{"compound": "La₅Pb₄", "space_group": "C2/m, #12", "method": "r2SCAN meta-GGA", "mean distance from the Pb site to its first shell of neighbours [Å]": 3.236}
{"compound": "Pb₂Ge₃C", "space_group": "Cm, #8", "method": "r2SCAN meta-GGA", "mean distance from the Pb site to its first shell of neighbours [Å]": 2.377}
{"compound": "Pb₅Si₄C₃", "space_group": "Pm, #6", "method": "r2SCAN meta-GGA", "remark": "doubtful: the result may have an error that comes from the set-up or the analysis", "mean distance from the Pb site to its first shell of neighbours [Å]": 2.567}
{"compound": "Ge3PbC4", "space_group": "Pm", "method": "r2SCAN meta-GGA", "mean distance from the Pb site to its first shell of neighbours [Å]": 2.886}
{"compound": "Ge₂PbC₂", "space_group": "C2/m, #12", "method": "r2SCAN meta-GGA", "mean distance from the Pb site to its first shell of neighbours [Å]": 2.609}